Computed values

At the r²SCAN+rVV10 level, the reaction Si-CH3 + NH3 → Si-NH2 + CH4 of one molecule with one Si-CH3 bond in organosilicate glass (SiCOH) with one methyl group to three Si (modelled as Si30C10O55H30) (at one 1.84 Å bond picked for a low transition state, with the attacked Si bonded to 3 O and 1 C, and the leaving C to 3 H and 1 Si at angles of 107°, 113° and 114° to the bond) (remark: barely checked against measurements; the glass is a bond-switching model; probably about 0.2 eV too low, to judge by coupled cluster on molecules) shows a transition-state energy relative to the gas-phase molecule and pristine glass of 1.83 eV and a transition-state energy above the molecule's lowest state beside the bond of 1.90 eV.